First-principles data

r2SCAN shifted to the HSE06 gap run on CsRuTeO₆ (space group No. 74) finished: refractive index at 589 nm (along a) = 3.31, refractive index at 589 nm (along b) = 2.37, refractive index at 589 nm (along c) = 2.54